r²SCAN run on Fe3GaGe2 (space group P6/mmm), (11-21) surface finished: surface energy per unit area = 1.65 J/m^2
r²SCAN run on VLiN2 (space group No. 33) finished: bulk modulus B0 = 87 GPa
r2SCAN with independent particles and HSE06's gap, where absorption reaches 1 per μm run on Ti2PbO6 (space group No. 12) (remark: by direct transitions alone, 0.48 eV above the indirect gap) finished: optical absorption edge taken at α = 1 μm⁻¹ = 2.84 eV
r²SCAN run on Co3FeB4 (space group No. 6) finished: modulus of rigidity = 157 GPa, Young's modulus E = 400 GPa
HSE06+D3 run on tungsten diselenide (space group No. 160) finished: calculated E_gap = 1.27 eV [experiment: WSe2 (phase not stated): band gap 1.2 eV (multilayer, approximate)]
r²SCAN run on MnFe6Si (space group Cmmm), (100) surface finished: surface energy per unit area = 2.31 J/m^2
r2SCAN+rVV10 run on TaAgRb2S4 (space group No. 70) finished: ΔHf = -1.21 eV/atom
HSE06 run on InCuSeS (space group No. 24), temperature: 300 finished: κL along c at 300 K (HSE06, phonon BTE) = 5.72 W/(m·K)
HSE06+D3 run on GaNd3O6 (space group No. 36) (remark: 4f levels left out) finished: calculated E_gap = 5.41 eV
r2SCAN+rVV10 run on Ga2GeTe (space group No. 122) finished: lattice contribution to the thermal conductivity along a at 300 K (Boltzmann transport, r2SCAN functional) = 11.06 W/(m·K), κph(300 K) parallel to b from the Peierls–Boltzmann equation at the r²SCAN level = 11.06 W/(m·K), c-axis lattice thermal conductivity at 300 K from the Boltzmann transport equation with r2SCAN = 9.57 W/(m·K), mean free path above which phonons carry half of the heat at 300 K (Boltzmann transport, r²SCAN) = 91.2 nm, direction-averaged phonon thermal conductivity of the isotopically pure crystal at 300 K from the Boltzmann transport equation with r2SCAN = 10.89 W/(m·K), four-phonon scattering rate of heat-carrying phonons normalized to their total rate at 300 K (Boltzmann equation, r2SCAN functional) = 11.0 %
r²SCAN run on C40 TaSi2 (space group P6422), (21-30) surface finished: surface energy per unit area = 2.36 J/m^2
r²SCAN run on TiHf2N2 (space group No. 12) finished: calculated density = 11.04 g/cc, energy above the convex hull of competing phases = 28 meV/atom, E_coh = 7.01 eV/atom, D(EF) = 0.37 per eV per atom
r²SCAN run on Mn7F16 (space group No. 148) finished: V/N = 13.5 Å³/atom
r²SCAN run on Ba3BO3P (space group No. 194) finished: calculated density = 4.65 g/cc, energy above the convex hull of competing phases = -34 meV/atom, E_coh = 5.53 eV/atom
r²SCAN run on Ni5SrAs3 (space group No. 63) finished: modulus of rigidity = 57 GPa, Young's modulus E = 149 GPa
HSE06 run on GaIn3O6 (space group No. 206) finished: ΔHf = -1.67 eV/atom
r²SCAN run on Zn8Y2Ba2O13 (space group No. 1) finished: modulus of rigidity = 34 GPa, Young's modulus E = 94 GPa
r2SCAN+U run on Ni3Ca2O8 (space group No. 12) finished: V/N = 11.0 Å³/atom
Boltzmann equation in r2SCAN run on LaGeH (space group Pnma), temperature: 300 (remark: without scattering by electrons; metallic, and in good metals electrons carry most of the heat; the lattice part leaves out scattering by electrons, so may be too high) finished: mean phonon thermal conductivity at 300 K calculated with the r2SCAN functional = 7.89 W/(m·K), minimum over directions of the lattice thermal conductivity κl at 300 K from r2SCAN Boltzmann transport = 4.82 W/(m·K), highest-to-lowest directional ratio of lattice thermal conductivity κl at 300 K obtained by solving the BTE with r2SCAN force constants = 2.42
r²SCAN run on yttrium scandate (space group No. 185) finished: calculated density = 4.52 g/cc, energy above the convex hull of competing phases = 24 meV/atom, E_coh = 7.18 eV/atom [experiment: YScO3 (perovskite, Pnma): density 4.931 g/cm³ (from unit-cell volume)]
r²SCAN run on In2Hg2S (space group No. 166) finished: calculated density = 8.88 g/cc, energy above the convex hull of competing phases = 36 meV/atom, E_coh = 1.99 eV/atom, D(EF) = 0.33 per eV per atom
Boltzmann equation in PET-MAD, on a structure that the potential relaxed and DFT didn't run on calcium hexafluoroplatinate (space group No. 148), temperature: 300 finished: average phonon broadening relative to mode frequency at 300 K from the BTE with a machine-learning force field = 9.25 %
r2SCAN+rVV10 run on (1 0 2) ZnCu2GeTe4 surface (space group No. 121) finished: surface energy per unit area = 0.53 J/m^2
HSE06 run on ZrBi6O12 (space group No. 148) finished: calculated density = 8.75 g/cc, energy above the convex hull of competing phases = 124 meV/atom
r²SCAN run on La4N3F (space group No. 221), spin-orbit: if heavy finished: line resistivity at 8 nm linewidth and 300 K (square cross-section, r2SCAN with any spin-orbit coupling correction) = 56.5 μΩ cm
PBEsol run on NaBiO2 (space group C2/c), temperature: 300, grain: 20 finished: lattice thermal conductivity along the most conductive direction at 300 K from the Boltzmann transport equation with PBEsol = 2.93 W/(m·K), average κL at 300 K without isotope scattering (PBEsol, phonon BTE) = 2.12 W/(m·K), PBEsol-BTE ratio of four-phonon to total scattering for heat-transporting modes at T = 300 K = 12.3 %, MFP above which phonons contribute half of κL at 300 K from the Boltzmann transport equation with PBEsol = 14.0 nm, lattice thermal conductivity along the a axis at 300 K from the Boltzmann transport equation with the PBEsol functional = 2.00 W/(m·K), κph,b (300 K, PBEsol BTE) = 1.43 W/(m·K)
HSE06 run on KYTe2 (space group R-3m) finished: V/N = 35.7 Å³/atom
G0W0@r2SCAN run on Nb3ZrC4 (space group No. 166) finished: G0W0 electron lifetime at 2 eV = 8.0 fs, inelastic mean free path of electrons at 2 eV from one-shot GW = 3.7 nm, inelastic mean free path of electrons at 5 eV from one-shot GW = 1.5 nm, quasihole lifetime at 2 eV from one-shot GW = 12.8 fs, G0W0 hole inelastic mean free path at 2 eV = 9.2 nm
HSE06 run on CuNiF6 (space group R-3) finished: calculated E_gap = 1.36 eV
r2SCAN+rVV10 run on (1 3 0) CdDyCsTe3 surface (space group No. 63) finished: surface energy per unit area = 0.39 J/m^2
phonons at Γ and the response to a field (r2SCAN+rVV10) run on GeSi2S6 (space group C2/c) finished: static dielectric constant used in AMSET = 8.1, ħω_po = 40 meV
the Boltzmann equation for a metal (on r2SCAN's electron-phonon coupling, with PBEsol's spin-orbit correction) run on Bi2RhLi (space group No. 164) finished: electron MFP at 300 K (r²SCAN, incl. SOC correction if any) = 5.2 nm, phonon-limited electrical resistivity at 300 K (r2SCAN, including any spin-orbit correction) = 30.61 μΩ cm, line resistivity at 8 nm linewidth and 300 K (square cross-section, r2SCAN with any spin-orbit coupling correction) = 38.0 μΩ cm, electron mean free time in the Drude model at 300 K = 6.7 fs, resistivity anisotropy ρ_max/ρ_min (r2SCAN, with any spin-orbit correction) = 2.25, phonon-limited resistivity at 300 K along the most conductive direction (r2SCAN, with any spin-orbit correction) = 24.94 μΩ cm